Simulation summary

At the ωB97M-V//r2SCAN+rVV10 level, AlCl3 adsorbed on bare GaN(10-10) (coverage 1.01 per nm², reacted: split into AlCl2 (on Ga and N) and Cl (on Ga), 1 Al-Cl bond opened) (remark: not checked against measurements; counts from the monomer, though the vapour can be largely dimers; other products may be lower) shows an E_ads for reactive adsorption from the gas phase (negative if exothermic) of -3.69 eV.
At the r2SCAN+rVV10 level, ZrCl4 on hydroxylated bixbyite In2O3(111) with 3.4 bridging OH per nm² (coverage 0.56 per nm², reacted: split into ZrCl3 (on In and O) and Cl (on In), 1 Zr-Cl bond opened) (remark: not checked against measurements; other products may be lower) shows an E_ads for reactive adsorption from the gas phase (negative if exothermic) of -3.49 eV.
At the rev-vdW-DF2 level, SiMe2Cl2 adsorbed on bare W(110) (coverage 0.88 per nm², reacted: split into SiC2H6 (on W) and 2 × Cl (on W), 2 Si-Cl bonds opened) (remark: the same calculation in r2SCAN+rVV10 missed its lab check; other products may be lower) shows an E_ads for reactive adsorption from the gas phase (negative if exothermic) of -2.92 eV.
According to rev-vdW-DF2, SiMe3(OMe) adsorbed on bare RuO2(110) (coverage 0.85 per nm², reacted: split into SiC3H9 (on O) and CH3O (on Ru), 1 Si-O bond opened) (remark: the same calculation in r2SCAN+rVV10 missed its lab check; other products may be lower) has an E_ads for reactive adsorption from the gas phase (negative if exothermic) of -2.18 eV.
According to RPBE-D3//r2SCAN+rVV10, Hf(NMe2)4 adsorbed on hydroxylated monoclinic HfO2(-111), with 2.3 terminal OH and 2.3 bridging OH per nm² (coverage 0.76 per nm², reacted: split into HfC6H18N3 (on Hf and O) and C2H7N (with H from the surface, unbound), 1 Hf-N bond opened) (remark: not checked against measurements; other products may be lower) has an E_ads for reactive adsorption from the gas phase (negative if exothermic) of -3.41 eV.
At the rev-vdW-DF2//r2SCAN+rVV10 level, GeCl4 adsorbed on bare α-Al2O3(0001) (coverage 0.73 per nm², reacted: split into GeCl3 (on Al and O) and Cl (on Al), 1 Ge-Cl bond opened) (remark: not checked against measurements; other products may be lower) shows an E_ads for reactive adsorption from the gas phase (negative if exothermic) of -1.70 eV.
At the vdW-DF2 level, SiH2Cl2/TiN(111) (Ti-terminated, clean) (coverage 1.08 per nm², reacted: split into SiH2 (on Ti) and 2 × Cl (on Ti), 2 Si-Cl bonds opened) (remark: the same calculation in r2SCAN+rVV10 missed its lab check; other products may be lower) shows an E_ads for reactive adsorption from the gas phase (negative if exothermic) of -5.93 eV.
According to rev-vdW-DF2//r2SCAN+rVV10, NF3 adsorbed on germanium (100)-(2×1) terminated with one Cl per dimer atom (coverage 0.78 per nm², reacted: split into NF2 (on Ge) and F (on Ge), 1 F-N bond opened) (remark: not checked against measurements; other products may be lower) has an E_ads for reactive adsorption from the gas phase (negative if exothermic) of -1.22 eV.
At the ωB97M-V//r2SCAN+rVV10 level, HF adsorbed on bare MgO(100) (coverage 0.71 per nm², reacted: split into F (on Mg) and H (on O), 1 F-H bond opened) (remark: not checked against measurements) shows an E_ads for reactive adsorption from the gas phase (negative if exothermic) of -1.02 eV.
According to ωB97M-V//r2SCAN+rVV10, SiCl4 on the clean bixbyite Y2O3(111) surface (coverage 0.52 per nm², reacted: split into SiCl3 (on O) and Cl (on Y), 1 Si-Cl bond opened) (remark: not checked against measurements; other products may be lower) has an E_ads for reactive adsorption from the gas phase (negative if exothermic) of -4.31 eV.
At the ωB97M-V//r2SCAN+rVV10 level, XeF2 adsorbed at the hydroxylated (001) surface of anatase TiO2, with a terminal OH density of 4.7 nm⁻² (coverage 0.78 per nm², reacted: split into Xe (unbound) and 2 × F (on Ti), 2 Xe-F bonds opened) (remark: not checked against measurements; the real surface's reconstruction is left out; other products may be lower) shows an E_ads for reactive adsorption from the gas phase (negative if exothermic) of -2.23 eV.
According to r2SCAN+rVV10, hexafluoroacetylacetone (enol) adsorbed on bare θ-TaN(0001), ending in Ta (coverage 1.12 per nm², reacted: split into C5HO2F6 (on Ta) and H (on Ta), 1 O-H bond opened) (remark: this method missed its lab check; the surface is metastable, as it has a lower form; other products may be lower) has an E_ads for reactive adsorption from the gas phase (negative if exothermic) of -7.35 eV.
According to rev-vdW-DF2//r2SCAN+rVV10, Si(OEt)4 adsorbed on bare amorphous InGaZnO4 (coverage 0.86 per nm², reacted: split into SiC6H15O3 (on O and Zn) and C2H5O (on Zn), 1 Si-O bond opened) (remark: not checked against measurements; one small patch, and a learned potential made the glass; other products may be lower) has an E_ads for reactive adsorption from the gas phase (negative if exothermic) of -2.52 eV.
At the HSE06-D3//r2SCAN+rVV10 level, MeCHO adsorbed on amorphous SiO2 with 4.1 Si-CH3 per nm² (coverage 0.69 per nm², reacted: C3H7O (with CH3 from the surface, on Si)) (remark: not checked against measurements; one small patch, and a learned potential made the glass; other products may be lower) shows an E_ads for reactive adsorption from the gas phase (negative if exothermic) of -1.97 eV.
At the rev-vdW-DF2//r2SCAN+rVV10 level, CF adsorbed on silicon (100)-(2×1) terminated with one Cl per dimer atom (coverage 0.85 per nm², reacted: its C on 2 Si, inserted into a surface bond, and in the surface 1 Si-Si bond opened) (remark: not checked against measurements; other products may be lower) shows an E_ads for reactive adsorption from the gas phase (negative if exothermic) of -3.15 eV.
According to rev-vdW-DF2, InCl3 adsorbed on bare Cu(111) (coverage 1.14 per nm², reacted: split into InCl (on Cu) and 2 × Cl (on Cu), 2 In-Cl bonds opened) (remark: the same calculation in r2SCAN+rVV10 missed its lab check; counts from the monomer, though the vapour can be largely dimers; other products may be lower) has an E_ads for reactive adsorption from the gas phase (negative if exothermic) of -2.56 eV.
At the rev-vdW-DF2 level, GeH4 adsorbed on bare Ta(110) (coverage 0.81 per nm², reacted: split into GeH (on Ta) and 3 × H (on Ta), 3 Ge-H bonds opened) (remark: the same calculation in r2SCAN+rVV10 missed its lab check) shows an E_ads for reactive adsorption from the gas phase (negative if exothermic) of -4.78 eV.
At the rev-vdW-DF2 level, Me3SiCl/Co(0001) (clean surface) (coverage 1.19 per nm², reacted: split into SiC2H6 (on Co), CH3 (on Co) and Cl (on Co), 1 Si-C and 1 Si-Cl bonds opened) (remark: the same calculation in r2SCAN+rVV10 missed its lab check; other products may be lower) shows an E_ads for reactive adsorption from the gas phase (negative if exothermic) of -1.22 eV.
According to r2SCAN+rVV10, BuSH adsorbed on bare β-Mo2N(001) (coverage 0.69 per nm², reacted: split into C4H9S (on Mo) and H (on Mo), 1 S-H bond opened) (remark: this method missed its lab check; the surface is metastable, as it has a lower form; other products may be lower) has an E_ads for reactive adsorption from the gas phase (negative if exothermic) of -3.13 eV.
According to r2SCAN+rVV10, acetic acid adsorbed on bare rutile SnO2(110) (coverage 0.78 per nm², reacted: split into C2H3O2 (on Sn) and H (on O), 1 O-H bond opened) (remark: depends on the slab's thickness; other products may be lower) has an E_ads for reactive adsorption from the gas phase (negative if exothermic) of -3.18 eV.
According to ωB97M-V//r2SCAN+rVV10, MeSO3H adsorbed on amorphous Si2N2O with 1.7 NH2, 3.4 OH and 3.4 NH per nm² (coverage 0.85 per nm², reacted: split into CH3SO3 (unbound) and H (on N), 1 O-H bond opened) (remark: not checked against measurements; one small patch, and a learned potential made the glass; the surface is metastable, as it has a lower form; other products may be lower) has an E_ads for reactive adsorption from the gas phase (negative if exothermic) of -1.45 eV.
According to vdW-DF2, (3-aminopropyl)triethoxysilane adsorbed on Ru(0001), with a full layer of H in fcc hollows (coverage 0.63 per nm², reacted: SiC9H24NO3 (with H from the surface, unbound)) (remark: not checked against measurements; other products may be lower) has an E_ads for reactive adsorption from the gas phase (negative if exothermic) of -1.11 eV.
At the vdW-DF2 level, GaMe3 adsorbed on bare RuAl(110) (coverage 1.00 per nm², reacted: split into GaCH3 (on Ru), CH3 (on Ru) and CH3 (on Al and Ru), 2 Ga-C bonds opened) (remark: the same calculation in r2SCAN+rVV10 missed its lab check; other products may be lower) shows an E_ads for reactive adsorption from the gas phase (negative if exothermic) of -1.30 eV.
At the rev-vdW-DF2//r2SCAN+rVV10 level, SiCl4 adsorbed on bare zinc-blende ZnS(110) (coverage 0.82 per nm², reacted: split into SiCl3 (on S and Zn) and Cl (on Zn), 1 Si-Cl bond opened) (remark: the same calculation in r2SCAN+rVV10 missed its lab check; other products may be lower) shows an E_ads for reactive adsorption from the gas phase (negative if exothermic) of -0.55 eV.